At the r²SCAN level, CaPb₃ (Pm-3m) shows a ħω_p (intraband, unscreened) of 4.62 eV, a lowest plasmon energy of 12.44 eV, a −ε_1/ε_2 at 633 nm of 1.9, a percentage of solar radiation absorbed by an opaque slab of 18 %, a visible light transmittance of a 10 nm film of 23 % and an average imaginary part of the interband relative permittivity (800–2500 nm) of 90.
At the r²SCAN level, Cu₃Zn₃Ga (Cmmm) shows a ħω_p (intraband, unscreened) of 7.73 eV, a minimum Drude plasma frequency over polarization directions of 7.57 eV, a lowest plasmon energy of 13.90 eV, a −ε_1/ε_2 at 633 nm of 1.7, a percentage of solar radiation absorbed by an opaque slab of 20 % and a visible light transmittance of a 10 nm film of 37 %.
At the r²SCAN level, Ca₂HfTaP₄ (P2/m) shows a ħω_p (intraband, unscreened) of 3.69 eV, a minimum Drude plasma frequency over polarization directions of 2.61 eV, a lowest plasmon energy of 17.73 eV, a percentage of solar radiation absorbed by an opaque slab of 59 %, a visible light transmittance of a 10 nm film of 44 % and a hyperbolic window width of 0.01 eV.
At the r²SCAN+rVV10 level, Rb₅PdAuO₂ (P4/mmm) shows a ħω_p (intraband, unscreened) of 0.61 eV, a minimum Drude plasma frequency over polarization directions of 0.34 eV, a percentage of solar radiation absorbed by an opaque slab of 84 %, a visible light transmittance of a 10 nm film of 84 %, a hyperbolic window width of 0.00 eV and an average imaginary part of the interband relative permittivity (800–2500 nm) of 1.1.